{"formula": "NbV6W5", "sg": "Immm", "xc": "DFT-r2SCAN", "energy of formation [eV/atom]": -0.05}
{"formula": "NaSrYCl6", "sg": "P-31c", "xc": "r2SCAN+rVV10", "energy of formation [eV/atom]": -2.62}
{"formula": "MoMn5Co6", "sg": "Immm, orthorhombic", "xc": "DFT-r2SCAN", "energy of formation [eV/atom]": -0.13}
{"formula": "Ca3Sc2TaN6", "sg": "C2/m, monoclinic", "xc": "DFT-r2SCAN", "energy of formation [eV/atom]": -1.55}
{"formula": "Ti4Co4Ge7", "sg": "I4/mmm, tetragonal", "xc": "DFT-r2SCAN", "energy of formation [eV/atom]": -0.44}
{"formula": "CuRhSe2", "sg": "R-3m, rhombohedral", "xc": "DFT-r2SCAN", "energy of formation [eV/atom]": -0.30}
{"formula": "LiBeBr3", "sg": "P2_1/m, monoclinic", "xc": "r2SCAN+rVV10", "energy of formation [eV/atom]": -1.34}
{"formula": "C13H10CdCl2N6", "sg": "P-1", "xc": "r2SCAN+rVV10", "energy of formation [eV/atom]": -0.14}
{"formula": "Sc2MoGa5", "sg": "I4mm, tetragonal", "xc": "DFT-r2SCAN", "energy of formation [eV/atom]": -0.43}
{"formula": "Pd3Hg", "sg": "I4/mmm", "xc": "DFT-r2SCAN", "energy of formation [eV/atom]": -0.17}
{"formula": "VSe4I", "sg": "C2/c, monoclinic", "xc": "r2SCAN+rVV10", "energy of formation [eV/atom]": -0.43}
{"formula": "Sc2TaIr5B2", "sg": "P4/mbm", "xc": "DFT-r2SCAN", "energy of formation [eV/atom]": -0.88}